Q: What does r2SCAN+D4 give for trigonal Bi₄Sb₂Te₃ (space group P3̄m1)?
A: The density is 8.01 g cm⁻³.

Task: estimate the DD-RSH-CAM with spin-orbit coupling result for monoclinic Tl₃LaS₃ (space group P2₁/m).
Answer: calculated E_g^dir − E_g (DD-RSH-CAM) 0.15 eV

Q: What does r2SCAN+rVV10 give for a (112̄0) slab of trigonal MgZn₄Te₅ (space group P3m1)?
A: The ionization potential is 5.58 eV.

Q: What does r2SCAN, from the optical spectrum give for tetragonal La₂Ag₂NiO₄ (space group P4/mmm)?
A: The plasma frequency of the conduction electrons is 3.21 eV.

Task: estimate the r2SCAN with the gap of HSE06, with independent particles result for tetragonal Gd₂Y₂O₄TeF₂ (space group I4/mmm) (gap: HSE06, wavelength: 193, period: 100, width: 30, height: 150).
Answer: refractive index n of the film at 193 nm 2.16 and imaginary refractive index k of the film at 193 nm 1.15

Task: estimate the r2SCAN result for a (112̄0) slab of trigonal MgCdInAsSe₂ (space group P3m1).
Answer: surface energy 0.49 J/m2

Q: What does r2SCAN+U give for monoclinic Lu₂Bi₂Ti₃O₁₂ (space group P2₁/c)?
A: The shear modulus of elasticity is 63 GPa and the E-modulus is 164 GPa.

Q: What does r2SCAN+rVV10 give for the (311) surface of BiNb3SbTe5 (space group Fmm2) (remark: may be polar)?
A: The surface energy is 1.09 J/m2.